Computed values

ZrSn4S10 [C2/m], nanosheet, 2 layers / DFT (LDA) / hole effective mass mh* harmonically averaged over directions 0.342 mₑ
Na2LiCa6N3Se3 [C2/m] / AK13 / hole effective mass mh* harmonically averaged over directions 0.684 mₑ
BSb [P42/mnm] / LAK / hole effective mass mh* harmonically averaged over directions 0.277 mₑ
cubic CsCdCl3 [Pm-3m] / DFT (LDA) (remark: doubtful) / hole effective mass mh* harmonically averaged over directions 0.580 mₑ
Pb6Se5Te [C2/m] / HISS (remark: doubtful) / hole effective mass mh* harmonically averaged over directions 0.131 mₑ
KC2N5H4O6 [P1], nanosheet, 2 layers / r2SCAN+D3(BJ) / hole effective mass mh* harmonically averaged over directions 2.438 mₑ
CdSbO2F [P21/m] / PBEsol+D3(BJ) / hole effective mass mh* harmonically averaged over directions 0.815 mₑ
NaSrBi [P-62m] / TASK / hole effective mass mh* harmonically averaged over directions 0.338 mₑ